Simulation summary

Within optB88-vdW//r2SCAN+rVV10, the reaction Hf(NMe2)4 → Hf(NMe2)3* + NMe2* (Hf(NMe2)4 = tetrakis(dimethylamido)hafnium) on (2×1)-O/W(110) with 1/2 ML of O at 3-fold sites (slab cell with a surface area of 1.13 nm²) (remark: not checked against measurements) is found to have a reaction energy (from the separated reactants to the adsorbed products) of -2.83 eV.

S replacing W at the (114)[1-10] STGB in C11b WSi2 (solute coverage of one atom per 0.82 nm²) was studied in DFT (PBEsol) (remark: not checked against measurements; the solute relaxes over 1 Å off that site), where its segregation energy from a substitutional site in bulk WSi2 (negative if bound) (most stable site) equals -2.10 eV.

A Zn atom (bonded to 4 O; 3.95 Å from the defect) at an O vacancy holding one H (charge -1; as H on metal; the missing O was bonded to 2 In and 1 Zn; nearest metals In at 2.0 Å, In at 2.1 Å, Zn at 2.7 Å, Zn at 3.5 Å and In at 3.6 Å) in amorphous InGaZnO4 of low density (5.53 g/cm³) was studied in LAK on r2SCAN geometries (remark: such values missed their lab check; a learned potential made the glass; it may ionize in a larger cell; metals trap two of the electrons, and in HSE06 such forms are almost never as stable as charge +1), where its quadrupole coupling C_Q of ⁶⁷Zn equals -11.1 MHz.

Within harmonic transition-state theory on rev-vdW-DF2, the reaction Ru(EtCp)(dmpd)* → Ru(cyclo[C(CHCH3)CHCHCHCH])(dmpd)* + H* on Ru(10-11) (dmpd: 2,4-dimethylpentadienyl) (remark: this method missed its lab check on barriers; close to its periodic image, so may depend on the cell's size) is found to have a log10 of the backward rate constant in s⁻¹ (300 °C, per site at unit coverages) of -16.7.

SiI3CH2CHCH2* → CH2CHCH2* + SiI3* on Si-terminated CoSi2(111) was studied in harmonic transition-state theory on rev-vdW-DF2 (remark: this method missed its lab check on barriers), where its log10 of the forward rate constant in s⁻¹ (200 °C) equals 1.5, its log10 of the forward rate constant in s⁻¹ (300 °C) equals 3.6, its log10 of the forward rate constant in s⁻¹ (400 °C) equals 5.2, its log10 of the backward rate constant in s⁻¹ (300 °C, per site at unit coverages) equals -5.2 and its log10 of the reaction probability per collision from the gas (300 °C) equals -8.4.

Si_Hf in monoclinic hafnium oxide [P21/c, No. 14] (μ_tot(q = -1) = 1 μB, μ_tot(q = -2) = 0 μB) was studied in HISS (remark: such barriers missed their lab check, and real ones can be far lower), where its classical capture barrier from the configuration-coordinate curves (electron capture at charge -1) equals 0.05 eV and its Marcus capture barrier (electron capture at charge -1) equals 0.05 eV.

Within PBE0-D3(BJ)//ωB97X-D3(BJ), electron-attachment-induced ligand dissociation of gaseous TaCl5(thf) into TaCl5⁻ and THF (thf: tetrahydrofuran) (remark: not checked against measurements) is found to have a thermochemical threshold energy at 0 K of -1.44 eV.

wurtzite AlN co-doped with Ca (12.5% of cation sites) and Zr (12.5% of cation sites) (unstressed, one Al36Ca6Zr6N48 SQS, +P to −P along the lowest unconstrained path located, 48 f.u. switched) was studied in HSE06 on r2SCAN+rVV10 geometries, where its calculated band gap (at the transition state) equals 3.22 eV.

Within ωB97M-V//ωB97X-D3(BJ), the unimolecular decomposition PbO2⁻ → O⁻ + PbO in vacuum (remark: not checked against measurements) is found to have a dissociation energy at 0 K of 2.49 eV.

the reaction in which OH⁻ cleaves the Si–O bond of the borosilicate glass model fragment Si(OH)3-OB(OH)2 in an aqueous medium (with 3 extra explicit water molecules and 1 M etchant, via an associative route) was studied in PBE0-D3(BJ)/SMD//B3LYP-D4 (remark: this method missed its lab check; the change with temperature is unreliable), where its log10 of the Eyring rate per bond in s⁻¹ (80 °C, 1 mol/L of etchant) equals 3.8.

The reaction O-H* + SiH3(NSi2H6) → O-SiH3* + disilazane (first ligand exchange) on amorphous SiO2 with 4.1×10¹⁴ OH/cm² (lateral cell area of 1.45 nm²) was studied in ωB97M-V//r2SCAN+rVV10 with a CCSD(T) cluster correction (remark: not checked against measurements; one patch of a glass that a learned potential made), where its adsorption energy before reaction (negative if bound) equals -0.71 eV, its reaction energy (from the separated reactants to the separated products) equals -0.50 eV, its reaction energy (from the separated reactants to the adsorbed products, before desorption) equals -1.08 eV and its desorption energy of the gaseous product equals 0.57 eV.

Within ωB97M-V/SMD//B3LYP-D4, F⁻-induced Si–O bond scission in the SiO2 model cluster Si(OH)F2-OSiH3 in water (with 6 extra explicit water molecules and 1 M etchant, via an associative route) (remark: this method missed its lab check) is found to have a Gibbs energy of the reactant complex relative to the separated reactants (25 °C) of 6.6 kJ/mol, a Gibbs energy of the first intermediate relative to the separated reactants (adduct, 25 °C) of -18.2 kJ/mol, a Gibbs energy of the second transition state relative to the separated reactants (Si-O forms, 25 °C) of 6.3 kJ/mol, a Gibbs energy of the second intermediate relative to the separated reactants (adduct, 25 °C) of -4.7 kJ/mol, a Gibbs energy of the third intermediate relative to the separated reactants (adduct, 25 °C) of 33.4 kJ/mol and a Gibbs energy of the fourth intermediate relative to the separated reactants (adduct, 25 °C) of 14.4 kJ/mol.

Within ωB97X-D3(BJ), the reaction of Ir(CH2CHCH2)(CO)3 with HI to form IrI(CO)3 and CH3CHCH2 in the gas phase is found to have a Ir-C distance (reacting bond in the first reactant) of 2.13 Å, a Ir-C Mayer bond order (reacting bond in the first reactant) of 1.79, a Hirshfeld charge on the Ir in the first reactant of 0.07 e, a H-I distance (reacting bond in the second reactant) of 1.61 Å and a H-I Mayer bond order (reacting bond in the second reactant) of 0.99.

Within transition-state theory on rev-vdW-DF2//r2SCAN+rVV10, the reaction [CH2O3S]H* + RuO4 → [CH2O3S]ORuO2(OH)* at a full inhibitor layer of methanesulfonic acid (bound by MeSO3H + NH2* → CH3SO3* + NH3; 3.4 per nm²) on amorphous Si3N4 film surface with NH2 and NH site densities of 4.3 and 4.3 nm⁻², respectively (1.16 nm² supercell, gas pressure 10 Pa) (remark: not checked against measurements; an unconfirmed saddle; its edge-sharing tetrahedra may be unusually reactive; one patch of a glass that a learned potential made; the slab has a lower form; with estimated vibrations) is found to have a log10 of the net rate per site in s⁻¹, ignoring competing reactions (150 °C) of -14.5, a log10 of the net rate per site in s⁻¹, ignoring competing reactions (250 °C) of -11.8 and a log10 of the net rate per site in s⁻¹, ignoring competing reactions (350 °C) of -9.9.

Within RPBE ΔSCF on r2SCAN+rVV10 geometries, a surface Co atom (bonded to H and 9 Co; level with the adsorbate-free surface's top heavy atom; one of 2 alike) beside reacted SiHMe3 (split into C3H9Si (on Co) and H (on Co)) on clean Co(0001) (coverage 1.19 × 10¹⁴ cm⁻²) (remark: its lab check passed, but had no case like this; other products may be lower; about the mean of a spin-split line) is found to have a core-level Co 2p3/2 binding-energy shift (relative to the substrate's own line) of -0.14 eV.

Within LC-ωPBE, a Si dangling bond (backed by two Si and one O) near the interface of HfO2 on Si(001) (0.4 Å into the Si from interface 1, the upper (001) face of Si against HfO2, total charge 0, reaction: Si• + HF → Si-F + H) (remark: one path at one site in one model; the released atom ends up bonded, not free; an end point may not be fully relaxed; the path dips below its start; the reactants have a lower arrangement; not checked against measurements) is found to have an energy of the initial state relative to the neutral dangling bond alone and HF in the gas of 0.10 eV.

monoclinic Hf0.5Zr0.5O2 (P21/c) alloyed with Sc and Ta at 6.25% and 6.25% of the metal sites, respectively (σ = 0, single SQS configuration, Hf14Zr14Sc2Ta2O64) was studied in HSE06 on r2SCAN+rVV10 geometries (remark: not checked against measurements), where its energy relative to the polar Pca21 phase equals -66.1 meV per formula unit.

gaseous NbBr (name: niobium monobromide) was studied in ωB97M-V//ωB97X-D3(BJ) (remark: not checked against measurements), where its vertical ionization energy equals 7.22 eV, its adiabatic ionization energy equals 7.12 eV and its vertical electron affinity equals 0.98 eV.

Within hybrid DFT (HSE06), Re_C in carbon [Fd-3m, No. 227] (global-minimum configuration found for each charge state) is found to have a change in formation energy at a hydrostatic volume change of -1.5% (charge 0) of 640 meV, a change in formation energy at a hydrostatic volume change of +1.5% (charge 0) of -623 meV, a change in formation energy at -2% biaxial strain in the (001) plane in the most favourable orientation (charge 0) of 1385 meV, a change in formation energy at +2% biaxial strain in the (001) plane in the most favourable orientation (charge 0) of -1533 meV, a change in formation energy at -1% strain under uniaxial stress along [110] in the most favourable orientation (charge 0) of 336 meV and a change in formation energy at +1% strain under uniaxial stress along [110] in the most favourable orientation (charge 0) of -381 meV.

the gas-phase ion-pair formation e⁻ + FeCpCl(CO)2 → FeCpCl(CO)⁻ + CO⁺ + e⁻ was studied in ωB97M-V//ωB97X-D3(BJ) (remark: not checked against measurements; the double hybrid and the other functionals disagree; a ground state's spin is unsure), where its thermochemical threshold energy at 0 K equals 13.34 eV.

Within PBEsol on rescaled r2SCAN geometries, Cl_i in scandium trialuminide [Pm-3m, No. 221] (another low-energy site, Cl with 3 Al and 1 Sc neighbors, 1.67 Å from the nearest ideal Al lattice position) (remark: not checked against measurements) is found to have a relative energy (above r2SCAN's most stable site, which has Cl next to 4 Al and 2 Sc, host Al displaced off the lattice sites; without zero-point energy) of 0.04 eV.

SiH3CH3* on Ni/Si-terminated NiSi(111) was studied in detailed balance with unit sticking on r2SCAN+rVV10//rev-vdW-DF2 (remark: the same calculation in rev-vdW-DF2 missed its lab check on binding energies), where its log10 of the desorption rate constant in s⁻¹ (200 °C) equals 10.7, its log10 of the desorption rate constant in s⁻¹ (300 °C) equals 11.3 and its log10 of the desorption rate constant in s⁻¹ (400 °C) equals 11.8.

Within HSE06 (partly with r2SCAN force constants) + T-matrix and Boltzmann transport, Zn_Mg in magnesium oxide (neutral defects at 1e20 cm⁻³) (remark: the same calculation in r2SCAN missed its lab check) is found to have a mean phonon-defect scattering rate from the force-constant change alone (2 THz) of 0.016 ns⁻¹, a mean phonon-defect scattering rate from the force-constant change alone (3 THz) of 0.078 ns⁻¹, a mean phonon-defect scattering rate from the force-constant change alone (4 THz) of 0.24 ns⁻¹, a mean phonon-defect scattering rate from the force-constant change alone (6 THz) of 1.5 ns⁻¹, a mean phonon-defect scattering rate from the force-constant change alone (8 THz) of 23 ns⁻¹ and a mean phonon-defect scattering rate from the force-constant change alone (12 THz) of 14 ns⁻¹.

(benzene)(1,3-cyclohexadiene)ruthenium adsorbed on Si0.5Ge0.5(100)-(2×1), with one H on each dimer atom (coverage 0.82 per nm², reacted: RuC12H15 (with H from the surface, on Si), 3 Ru-C bonds opened) was studied in r2SCAN+rVV10 (remark: not checked against measurements; one random arrangement of the alloy; other products may be lower), where its reactive adsorption energy from the gas (negative if exothermic) equals -0.62 eV.

Within DFT (r2SCAN), InP (F-43m) with Sn on 3.12% of the In sites (6.1×10²⁰ cm⁻³) (periodic array of neutral dopants, at the undoped r2SCAN+rVV10 lattice, no spin-orbit coupling) (remark: not checked against measurements; the Fermi level is uncertain; the sampled k-points may miss some valleys) is found to have a Fermi level above the conduction band edge of 0.952 eV.

Within B3LYP-D4/C-PCM with no outer waters, aqueous [Si(C3H3O4)(OH)3] (tetrahedral, singlet, ligand bound by 1 carboxyl O, protonated at carboxyl O; ligand, in any protonation state: malonate) is found to have a O-H bond length of the most positive H of 0.977 Å, a zero-point energy of 286.9 kJ/mol and a coordination number of Si of 4.

The reaction [C4H7O]* + Mo(PhEt)2 → [C4H7O]Mo(PhEt)* + PhEt (Mo(PhEt)2 = bis(ethylbenzene)molybdenum) at a full inhibitor layer of butanal (bound by butanal → C4H7O* + ½ H2; 5.6 per nm²) on TiN (100), bare (1.78 nm² supercell, gas pressure 10 Pa) was studied in transition-state theory on r2SCAN+rVV10 (remark: not checked against measurements; a higher saddle may lie on the way; from a constrained structure, not a true saddle; with estimated vibrations), where its log10 of the reaction probability per collision (250 °C) equals -44.5.

Within DFT (r2SCAN), an In atom (neighbours O at 2.08, 2.10, 2.14, 2.19 and 2.20 Å; nearest metal In at 3.13 Å; 2.27 Å from the defect) at an O vacancy (charge +1; the missing O was bonded to 2 In and 1 Zn; nearest metals In at 2.1 Å, In at 2.3 Å, Zn at 2.3 Å, In at 3.0 Å and In at 3.2 Å) in amorphous 2:1:3 indium-gallium-zinc oxide (remark: a learned potential made the glass; this form is never the stable one in HSE06) is found to have a net s spin on the atom (in its PAW sphere) of 0.002 electrons, a net p spin on the atom (in its PAW sphere) of 0.003 electrons and a net d spin on the atom (in its PAW sphere) of 0.004 electrons.

Within RPBE, 6-atom Ru cluster on the Ti(0001) surface (lowest-energy structure found, unreacted with the surface) (remark: the same calculation in r2SCAN+rVV10 missed its lab check; the slab's magnetism may be an artefact) is found to have a binding energy per atom against isolated adatoms (positive if bound) of -0.06 eV, an energy per atom relative to the bulk metal of -0.34 eV, a binding energy per atom against free atoms (positive if bound) of 6.31 eV, an energy to split into adsorbed clusters of 4 and 2 atoms of 0.01 eV and an energy to split into adsorbed clusters of 3 and 3 atoms of 0.03 eV.

CHCHC adsorbed on Si-terminated ZrSi2(021) (axes c < a < b) was studied in rev-vdW-DF2, where its shortest bond from adsorbate C to surface Si equals 1.86 Å, its shortest bond from adsorbate C to surface Zr equals 2.29 Å, its longest C-C bond length within the adsorbate equals 1.42 Å and its C-H bond length within the adsorbate equals 1.10 Å.

Within harmonic transition-state theory on r2SCAN+rVV10//rev-vdW-DF2, Al(CH3)3Br* → Al(CH3)2Br* + CH3* on Al-terminated Al3Ti(110) (remark: the same calculation in rev-vdW-DF2 missed its lab check on barriers; an adsorbate has partly split; only an estimate, as no saddle converged; further bonds break past the saddle) is found to have a log10 of the backward rate constant in s⁻¹ (300 °C, per site at unit coverages) of 5.9.

an isolated pair of neutral Sr and Rh atoms (lowest electronic state found, relative to the separate atoms) was studied in scalar-relativistic Hartree-Fock (remark: not checked against measurements), where its interaction energy (1.3 Å apart) equals 46.80 eV, its interaction energy (1.4 Å apart) equals 29.58 eV, its interaction energy (1.5 Å apart) equals 18.72 eV, its interaction energy (1.6 Å apart) equals 11.94 eV, its interaction energy (1.8 Å apart) equals 5.234 eV and its interaction energy (2 Å apart) equals 2.899 eV.